Computed values

With DFT (r2SCAN), we obtain for In3BN2P2 [P3m1] (at 1.5 GPa) a density of states within about 0.2 eV of the Fermi energy of 0.079 states/eV per atom.